DFT results

r2SCAN+rVV10 run on bare TiN(100), reaction [C6H9]* + RuO4 → [C6H9]O2RuO2* at a full inhibitor layer of 1-hexyne (bound by BuCCH → C6H9* + ½ H2; 5.6 per nm²), 1.78 nm² cell (remark: not checked against measurements; other bonds change too) finished: reaction energy (from the separated reactants to the adsorbed products) = -6.46 eV
rev-vdW-DF2//r2SCAN+rVV10 run on OH-terminated amorphous HfO₂ (6.7 OH nm⁻²), reaction O-H* + LaCp3 → O-La(C5H5)2* + CpH (LaCp3 = tris(cyclopentadienyl)lanthanum) at a full inhibitor layer of butanethiol (bound by BuSH + OH* → C4H9S* + H2O; 3.3 per nm²), less one molecule per cell,, surface cell area 1.19 nm² (remark: not checked against measurements; one patch of a glass that a learned potential made) finished: transition-state energy (relative to the separated reactants) = -0.59 eV, activation barrier (from the adsorbed state) = 0.71 eV, shift of the transition-state energy by the inhibitor (inhibited less uninhibited surface, each at its best site) = 0.29 eV, reaction energy (from the separated reactants to the adsorbed products) = -0.90 eV, reaction energy (from the separated reactants to the separated products) = -0.23 eV
rev-vdW-DF2//r2SCAN+rVV10 run on amorphous SiO₂ dried to 1.4 free OH per nm², with strained Si atoms exposed, reaction O-H* + Mo(PhEt)2 → O-Mo(PhEt)(PhEt·H)* (Mo(PhEt)2 = bis(ethylbenzene)molybdenum), surface cell area 1.45 nm² (remark: r2SCAN+rVV10 missed its lab check on barriers; a lower path may exist; one patch of a glass that a learned potential made; the slab has a lower form) finished: activation barrier (from the adsorbed state) = 1.59 eV, transition-state energy (relative to the separated reactants) = 0.62 eV
optB88-vdW//r2SCAN+rVV10 run on clean W(110), reaction Hf(NMe2)4 → Hf(NMe2)3* + NMe2* (Hf(NMe2)4 = tetrakis(dimethylamido)hafnium) at a full inhibitor layer of butyltrihydroxysilane (bound by Si(nBu)(OH)3 → SiC4H11O3* + ½ H2; 5.4 per nm²), surface cell area 1.48 nm² (remark: not checked against measurements; a surface atom is drawn up, over an unknown barrier; from a constrained structure, not a true saddle; its electronic state is in doubt) finished: transition-state energy (relative to the separated reactants) = 12.07 eV, activation barrier (from the adsorbed state) = 12.85 eV, shift of the transition-state energy by the inhibitor (inhibited less uninhibited surface, each at its best site) = 15.03 eV
rev-vdW-DF2//r2SCAN+rVV10 run on clean Ru(0001), reaction [C5H8N]* + Hf(NMe2)4 → NMe2* + [C5H8N]Hf(NMe2)3* (Hf(NMe2)4 = tetrakis(dimethylamido)hafnium) at a full inhibitor layer of pentanenitrile (bound by BuCN → C5H8N* + ½ H2; 2.5 per nm²), surface cell area 1.57 nm² (remark: not checked against measurements; a structure isn't fully relaxed; from a constrained structure, not a true saddle) finished: transition-state energy (relative to the separated reactants) = 1.56 eV, activation barrier (from the adsorbed state) = 2.24 eV
r2SCAN+rVV10 run on clean Cu(111), reaction [C6H6N]* + Si(NCO)4 → NCO* + [C6H6N]Si(NCO)3 at a full inhibitor layer of aniline (bound by aniline → C6H6N* + ½ H2; 5.4 per nm²), surface cell area 1.48 nm² (remark: a surface atom is drawn up, over an unknown barrier; an unconfirmed saddle) finished: reacting Si-N distance at the transition state (shorter of two) = 1.73 Å, reacting Si-N distance at the transition state (longer of two) = 2.68 Å, reacting N-Cu distance at the transition state (shorter of two) = 1.93 Å, reacting N-Cu distance at the transition state (longer of two) = 2.17 Å